{"formula": "single F-for-O substitution in amorphous-phase InGaZnO4", "case": "per-site values, averaged", "xc": "HSE06 (relaxed in HSE06)", "remark": "a learned potential made the glass; not checked against measurements; some of the neutral vacancies are shallow in r2SCAN, and may ionise in a larger cell", "Fermi level, counted upwards from the conduction band minimum, at which the ion takes two electrons and parts into a neutral O vacancy and a distant ion (charge +1) [eV]": 0.53}
{"formula": "substitutional F at the O site in a-InGaZnO with In:Ga:Zn = 2:1:2", "case": "O site coordinated by one Ga (1.94 Å), two Zn (1.98, 1.99 Å) and one In (2.22 Å) in the pristine host", "xc": "DD-PBE0", "remark": "a learned potential made the glass; not checked against measurements; one site in one model", "Fermi level, counted upwards from the conduction band minimum, at which the ion takes two electrons and parts into a neutral O vacancy and a distant ion (charge +1) [eV]": 0.63}
{"formula": "F_O in amorphous Ga-Zn oxide (Ga:Zn = 1:5)", "case": "4-fold O site, pre-defect Zn–O distances 1.90/1.95/1.99/2.06 Å", "xc": "DD-PBE0", "remark": "a learned potential made the glass; not checked against measurements; one site in one model", "Fermi level, counted upwards from the conduction band minimum, at which the ion takes two electrons and parts into a neutral O vacancy and a distant ion (charge +1) [eV]": -0.28}
{"formula": "single F-for-O substitution in amorphous-phase Ga2O3", "case": "at an O site with original Ga–O bond lengths of 1.79, 1.86 and 1.98 Å", "xc": "DFT (r2SCAN)", "remark": "a learned potential made the glass; not checked against measurements; one site in one model", "Fermi level, counted upwards from the conduction band minimum, at which the ion takes two electrons and parts into a neutral O vacancy and a distant ion (charge +1) [eV]": -0.18}
{"formula": "substitutional F at the O site in a-InGaZnO with In:Ga:Zn = 5:1:6", "case": "first coordination shell of the O site before defect formation: Zn 1.99 Å, In 2.05 Å, Zn 2.12 Å, In 2.31 Å", "xc": "HISS", "remark": "a learned potential made the glass; not checked against measurements; one site in one model", "Fermi level, counted upwards from the conduction band minimum, at which the ion takes two electrons and parts into a neutral O vacancy and a distant ion (charge +1) [eV]": 0.39}
{"formula": "Cl_O in amorphous In-Ga oxide (In:Ga = 1:1)", "case": "O site, d(O–Ga) = 1.98, 2.04 Å and d(O–In) = 2.16, 2.54 Å in the pristine structure", "xc": "DD-PBE0", "remark": "a learned potential made the glass; not checked against measurements; one site in one model", "Fermi level, counted upwards from the conduction band minimum, at which the ion takes two electrons and parts into a neutral O vacancy and a distant ion (charge +1) [eV]": 0.84}
{"formula": "F_O in amorphous Ga-Zn oxide (Ga:Zn = 5:1)", "case": "at an O position whose bonds measured 1.81 and 1.84 Å to Ga and 2.08 Å to Zn before the defect was introduced", "xc": "HSE06 (relaxed in HSE06)", "remark": "a learned potential made the glass; not checked against measurements; one site in one model", "Fermi level, counted upwards from the conduction band minimum, at which the ion takes two electrons and parts into a neutral O vacancy and a distant ion (charge +1) [eV]": -0.35}
{"formula": "F on O's site in amorphous In-Zn oxide (In:Zn = 1:5)", "case": "at an O site originally bonded to Zn at 2.02 Å, Zn at 2.04 Å, Zn at 2.05 Å, In at 2.30 Å", "xc": "HSE06 (relaxed in HSE06)", "remark": "a learned potential made the glass; not checked against measurements; one site in one model", "Fermi level, counted upwards from the conduction band minimum, at which the ion takes two electrons and parts into a neutral O vacancy and a distant ion (charge +1) [eV]": 0.64}
{"formula": "substitutional Cl at the O site in a-InGaZnO with In:Ga:Zn = 4:2:3", "case": "fourfold O site in the pristine host, with Zn at 2.08 Å and In at 2.11, 2.18 and 2.21 Å", "xc": "HSE06 (relaxed in HSE06)", "remark": "a learned potential made the glass; not checked against measurements; one site in one model", "Fermi level, counted upwards from the conduction band minimum, at which the ion takes two electrons and parts into a neutral O vacancy and a distant ion (charge +1) [eV]": 0.47}
{"formula": "F_O in amorphous In-Zn oxide (In:Zn = 1:3)", "case": "fourfold O site in the pristine host, with Zn at 2.02 Å and In at 2.11, 2.11 and 2.45 Å", "xc": "hybrid DFT (HSE06)", "remark": "a learned potential made the glass; not checked against measurements; one site in one model", "Fermi level, counted upwards from the conduction band minimum, at which the ion takes two electrons and parts into a neutral O vacancy and a distant ion (charge +1) [eV]": 1.01}